DFT results

* Ti2LaKO6 (C2/c): r2SCAN shifted to the HSE06 gap threshold energy for direct absorption of 1 per micrometer 5.89 eV, calculated absorption onset relative to the band gap 0.09 eV, threshold energy for direct absorption of 10 per micrometer 5.98 eV, optical absorption coefficient for vertical transitions at a wavelength of 589 nm 0.00 per μm, maximum theoretical PV efficiency for a 0.5-micrometer-thick absorber (direct absorption only) 0.0 %
* BaCoPO4F (P2_12_12_1): r2SCAN+U shifted to the HSE06 gap threshold energy for direct absorption of 1 per micrometer 4.84 eV, calculated absorption onset relative to the band gap 0.00 eV, threshold energy for direct absorption of 10 per micrometer 6.48 eV, optical absorption coefficient for vertical transitions at a wavelength of 589 nm 0.00 per μm, maximum theoretical PV efficiency for a 0.5-micrometer-thick absorber (direct absorption only) 0.0 %
* Au2CsPS4 (I222): r2SCAN+rVV10 shifted to the HSE06 gap threshold energy for direct absorption of 1 per micrometer 3.09 eV, calculated absorption onset relative to the band gap 0.44 eV, threshold energy for direct absorption of 10 per micrometer 3.83 eV, optical absorption coefficient for vertical transitions at a wavelength of 589 nm 0.00 per μm, maximum theoretical PV efficiency for a 0.5-micrometer-thick absorber (direct absorption only) 4.7 %
* CoGdO3 (Pnma): r2SCAN+U shifted to the HSE06 gap threshold energy for direct absorption of 1 per micrometer 3.39 eV, calculated absorption onset relative to the band gap 0.37 eV, threshold energy for direct absorption of 10 per micrometer 3.56 eV, optical absorption coefficient for vertical transitions at a wavelength of 589 nm 0.00 per μm, maximum theoretical PV efficiency for a 0.5-micrometer-thick absorber (direct absorption only) 1.7 %
* CuK2Cl3F (Amm2): r2SCAN+rVV10 shifted to the HSE06 gap threshold energy for direct absorption of 1 per micrometer 3.28 eV, calculated absorption onset relative to the band gap 0.14 eV, threshold energy for direct absorption of 10 per micrometer 3.28 eV, optical absorption coefficient for vertical transitions at a wavelength of 589 nm 0.00 per μm, maximum theoretical PV efficiency for a 0.5-micrometer-thick absorber (direct absorption only) 1.0 %
* W2SmTlO8 (C2/c): r2SCAN shifted to the HSE06 gap (remark: 4f levels left out) threshold energy for direct absorption of 1 per micrometer 4.61 eV, calculated absorption onset relative to the band gap 0.19 eV, threshold energy for direct absorption of 10 per micrometer 4.82 eV, optical absorption coefficient for vertical transitions at a wavelength of 589 nm 0.00 per μm, maximum theoretical PV efficiency for a 0.5-micrometer-thick absorber (direct absorption only) 0.0 %
* C13H9ClN4OS (P-1): r2SCAN+rVV10 shifted to the HSE06 gap threshold energy for direct absorption of 1 per micrometer 3.79 eV, calculated absorption onset relative to the band gap 0.29 eV, threshold energy for direct absorption of 10 per micrometer 3.82 eV, optical absorption coefficient for vertical transitions at a wavelength of 589 nm 0.00 per μm, maximum theoretical PV efficiency for a 0.5-micrometer-thick absorber (direct absorption only) 0.6 %
* C10H12Br4CoN2 (P-1): r2SCAN+rVV10 shifted to the HSE06 gap threshold energy for direct absorption of 1 per micrometer 3.65 eV, calculated absorption onset relative to the band gap 0.09 eV, threshold energy for direct absorption of 10 per micrometer 5.05 eV, optical absorption coefficient for vertical transitions at a wavelength of 589 nm 0.00 per μm, maximum theoretical PV efficiency for a 0.5-micrometer-thick absorber (direct absorption only) 0.7 %
* CoYbCsO3 (Cmcm): r2SCAN+U shifted to the HSE06 gap threshold energy for direct absorption of 1 per micrometer 3.64 eV, calculated absorption onset relative to the band gap 0.12 eV, threshold energy for direct absorption of 10 per micrometer 3.81 eV, optical absorption coefficient for vertical transitions at a wavelength of 589 nm 0.00 per μm, maximum theoretical PV efficiency for a 0.5-micrometer-thick absorber (direct absorption only) 0.8 %
* C15H13F (Cc): r2SCAN+rVV10 shifted to the HSE06 gap threshold energy for direct absorption of 1 per micrometer 4.25 eV, calculated absorption onset relative to the band gap 0.02 eV, threshold energy for direct absorption of 10 per micrometer 4.32 eV, optical absorption coefficient for vertical transitions at a wavelength of 589 nm 0.00 per μm, maximum theoretical PV efficiency for a 0.5-micrometer-thick absorber (direct absorption only) 0.0 %
* CaKPO4 (Pnma): r2SCAN shifted to the HSE06 gap threshold energy for direct absorption of 1 per micrometer 7.63 eV, calculated absorption onset relative to the band gap 0.42 eV, threshold energy for direct absorption of 10 per micrometer 8.31 eV, optical absorption coefficient for vertical transitions at a wavelength of 589 nm 0.00 per μm, maximum theoretical PV efficiency for a 0.5-micrometer-thick absorber (direct absorption only) 0.0 %
* K2CaTiO4 (Pmn21): r2SCAN shifted to the HSE06 gap threshold energy for direct absorption of 1 per micrometer 5.91 eV, calculated absorption onset relative to the band gap 0.87 eV, threshold energy for direct absorption of 10 per micrometer 6.42 eV, optical absorption coefficient for vertical transitions at a wavelength of 589 nm 0.00 per μm, maximum theoretical PV efficiency for a 0.5-micrometer-thick absorber (direct absorption only) 0.0 %
* Ca10(CO3)(PO4)6 (P1): r2SCAN shifted to the HSE06 gap threshold energy for direct absorption of 1 per micrometer 7.52 eV, calculated absorption onset relative to the band gap 0.46 eV, threshold energy for direct absorption of 10 per micrometer 8.43 eV, optical absorption coefficient for vertical transitions at a wavelength of 589 nm 0.00 per μm, maximum theoretical PV efficiency for a 0.5-micrometer-thick absorber (direct absorption only) 0.0 %
* C18H16N4Pt (C2/c): r2SCAN+rVV10 shifted to the HSE06 gap threshold energy for direct absorption of 1 per micrometer 3.74 eV, calculated absorption onset relative to the band gap 0.07 eV, threshold energy for direct absorption of 10 per micrometer 3.86 eV, optical absorption coefficient for vertical transitions at a wavelength of 589 nm 0.00 per μm, maximum theoretical PV efficiency for a 0.5-micrometer-thick absorber (direct absorption only) 0.4 %
* CsNF6 (R-3m): r2SCAN shifted to the HSE06 gap threshold energy for direct absorption of 1 per micrometer 4.98 eV, calculated absorption onset relative to the band gap 0.44 eV, threshold energy for direct absorption of 10 per micrometer 5.72 eV, optical absorption coefficient for vertical transitions at a wavelength of 589 nm 0.00 per μm, maximum theoretical PV efficiency for a 0.5-micrometer-thick absorber (direct absorption only) 0.0 %
* LuFePoO6 (P-31c): r2SCAN+U shifted to the HSE06 gap threshold energy for direct absorption of 1 per micrometer 3.01 eV, calculated absorption onset relative to the band gap 0.30 eV, threshold energy for direct absorption of 10 per micrometer 3.25 eV, optical absorption coefficient for vertical transitions at a wavelength of 589 nm 0.00 per μm, maximum theoretical PV efficiency for a 0.5-micrometer-thick absorber (direct absorption only) 4.4 %